| compound | space group | system | functional | remark | result |
|---|---|---|---|---|---|
| elementary step Ti(NH3)F2* → Ti(NH2)F2* + H* at the N/Ti-terminated (100) surface of TiN | - | - | optB88-vdW//rev-vdW-DF2 | the same calculation in rev-vdW-DF2 missed its lab check; the barrier may be too low, as DFT didn't follow the whole path | forward barrier Ea,fwd, referenced to the adsorbed reactant 0.68 eV |
| splitting of surface-bound CO2 into surface-bound CO and one oxygen adatom on the nickel/silicon-terminated (010) face of NiSi (b the shortest axis, c the longest) | - | - | r²SCAN+rVV10//rev-vdW-DF2 | not checked against measurements | energy change of the surface reaction, each species adsorbed on its own -0.62 eV |
| cubic BAs | - | vacancy on the As sublattice, defects of charge +1, ignoring scattering from mobile carriers | HSE06 (partly with r²SCAN force constants) + T-matrix and Boltzmann transport | the same calculation in r2SCAN missed its lab check on dopants that give free carriers; rough, as it's largely extrapolated to long waves; from a small supercell, whose images affect the defect strongly; a lower structure may have been missed; this charge state may not be the stable one | lattice thermal conductivity (LTC) with 1 × 10^21 defects/cm^3 at T = 300 K 31.5 W/mK |
| InN | P63mc | IDB* inversion domain boundary on (10-10), in-plane biaxial strain of −2% (negative = compressive), periodic array with 32 Å spacing | HSE06 on r²SCAN geometries | not checked against measurements; a shift away from the gap comes only from the repetition | calculated narrowing of the energy gap Eg -0.005 eV; valence band maximum relative to that of the perfect crystal 0.005 eV; conduction band offset relative to the perfect crystal (positive upward) 0.011 eV |